{"compound": "Ba4HfSnPb2O12", "space_group": "#139", "method": "GGA-PBEsol", "volume [Å³/atom]": 14.9}